DFT results

r2SCAN with semicore states gives an O atom (bonded to 2 In, 1 Ga and 1 Zn at 1.88 to 2.27 Å) in amorphous 1:4:1 indium-gallium-zinc oxide (non-defective cell, melt-quench realization 7) (remark: such values missed their lab check; a learned potential made the glass) a quadrupole coupling C_Q of ¹⁷O of 2.43 MHz.
r2SCAN gives an O atom (bonded to 2 In and 2 Zn; 3.04 Å from the defect) at an O vacancy with one H 2.4 Å away (charge -1; as H on metal; the missing O was bonded to 2 In and 2 Zn; the metals nearest to the vacant site are In at 1.8 Å, Zn at 2.2 Å, In at 2.4 Å, Zn at 2.4 Å and Zn at 3.5 Å) in amorphous In-Zn oxide (In:Zn = 1:2) (remark: such values missed their lab check; a learned potential made the glass; it may ionize in a larger cell; metals trap two of the electrons, and in HSE06 such forms are almost never as stable as charge +1) a quadrupole coupling C_Q of ¹⁷O of 1.94 MHz and a field-gradient asymmetry η of 0.52.
LAK on r2SCAN geometries predicts that an O atom (bonded to 2 Ga and 1 Zn; 2.92 Å from the defect) at an O vacancy holding one H (charge +1; as H on metal; the missing O was bonded to 3 Ga; nearest metals Ga at 1.6 Å, Ga at 2.2 Å, Ga at 2.7 Å, Zn at 3.2 Å and Ga at 3.5 Å) in amorphous GaZnO_x (Ga/Zn = 2/1) (remark: such values missed their lab check; a learned potential made the glass) has a quadrupole coupling C_Q of ¹⁷O of 4.68 MHz.
HSE06 on r2SCAN geometries predicts that an O atom (bonded to 3 In; 2.85 Å from the defect) at an O vacancy holding one H (charge +1; as H on metal; the missing O was bonded to 2 In and 2 Zn; nearest metals Zn at 1.7 Å, In at 2.0 Å, In at 2.6 Å, Zn at 2.8 Å and Zn at 3.0 Å) in amorphous 5:1:6 indium-gallium-zinc oxide (remark: such values missed their lab check; a learned potential made the glass) has a quadrupole coupling C_Q of ¹⁷O of 4.90 MHz.
r2SCAN predicts that an O atom (bonded to 1 Ga and 2 Zn; to 2 Ga and 2 Zn without the defect; 3.31 Å from the defect) at interstitial H (charge -1; as a hydroxyl; nearest metals Zn at 2.5 Å, Ga at 2.5 Å, Ga at 2.6 Å, Ga at 2.6 Å and Ga at 2.8 Å) in amorphous Ga-Zn oxide (Ga:Zn = 5:1) (remark: such values missed their lab check; a learned potential made the glass; metals trap two of the electrons) has a quadrupole coupling C_Q of ¹⁷O of -3.34 MHz and a field-gradient asymmetry η of 0.39.
HSE06 on r2SCAN geometries gives an O atom (bonded to 2 In and 1 Ga; 2.91 Å from the defect) at interstitial H (charge -1; as H on metal; nearest metals In at 1.8 Å, In at 2.3 Å, Ga at 2.5 Å, In at 3.2 Å and Ga at 3.5 Å) in amorphous InGaO_x (In/Ga = 2/1) (remark: such values missed their lab check; a learned potential made the glass; usually not the lowest form at this charge; the sign means little, as η is near 1) a quadrupole coupling C_Q of ¹⁷O of -6.32 MHz.
LAK on r2SCAN geometries predicts that an O atom (bonded to 2 In and 1 Ga; 3.96 Å from the defect) at interstitial H (charge -1; as H on metal; nearest metals Ga at 1.5 Å, Ga at 2.7 Å, Ga at 2.8 Å, Ga at 2.9 Å and Ga at 3.1 Å) in amorphous In-Ga oxide (In:Ga = 1:5) (remark: such values missed their lab check; a learned potential made the glass; usually not the lowest form at this charge) has a quadrupole coupling C_Q of ¹⁷O of -3.63 MHz.
r2SCAN with semicore states gives an O atom (bonded to 4 In at 2.08 to 2.53 Å) in amorphous InZnO_x (In/Zn = 5/1) (non-defective cell, melt-quench realization 6) (remark: such values missed their lab check; a learned potential made the glass) a quadrupole coupling C_Q of ¹⁷O of 3.18 MHz.
r2SCAN with semicore states gives an O atom (bonded to 3 Zn at 1.87 to 1.93 Å) in amorphous GaZnO_x (Ga/Zn = 1/5) (non-defective cell, melt-quench realization 5) (remark: such values missed their lab check; a learned potential made the glass) a quadrupole coupling C_Q of ¹⁷O of 2.78 MHz.
r2SCAN gives an O atom (bonded to 1 Ga and 2 Zn; to 1 Ga and 3 Zn without the defect; 2.87 Å from the defect) at an O vacancy holding two H (charge 0; as two H on metals; the missing O was bonded to 1 In, 1 Ga and 2 Zn; nearest metals In at 2.1 Å, Zn at 2.1 Å, Zn at 2.1 Å, Ga at 2.5 Å and Zn at 3.4 Å) in amorphous 1:1:2 indium-gallium-zinc oxide (remark: such values missed their lab check; a learned potential made the glass) a quadrupole coupling C_Q of ¹⁷O of 5.75 MHz and a field-gradient asymmetry η of 0.51.
r2SCAN predicts that an O atom (bonded to 3 Ga; 3.59 Å from the defect) (the higher in coupling of 2 such) at interstitial H (charge -1; as a hydroxyl; nearest metals Ga at 2.4 Å, Ga at 2.5 Å, Ga at 2.7 Å, Ga at 2.9 Å and Ga at 3.2 Å) in glassy Ga2O3 (remark: such values missed their lab check; a learned potential made the glass; metals trap two of the electrons; includes a lasting rearrangement of the glass) has a quadrupole coupling C_Q of ¹⁷O of 3.31 MHz and a field-gradient asymmetry η of 0.17.
LAK on r2SCAN geometries gives an O atom (bonded to 4 In; 3.83 Å from the defect) at interstitial H (charge -1; as a hydroxyl; nearest metals In at 2.4 Å, Ga at 2.5 Å, In at 2.5 Å, In at 2.6 Å and Zn at 2.7 Å) in amorphous In-Ga-Zn oxide (In:Ga:Zn = 4:1:1) (remark: such values missed their lab check; a learned potential made the glass; it may ionize in a larger cell; metals trap two of the electrons, and in HSE06 such forms are almost never as stable as charge +1; includes a lasting rearrangement of the glass; the sign means little, as η is near 1) a quadrupole coupling C_Q of ¹⁷O of 1.53 MHz.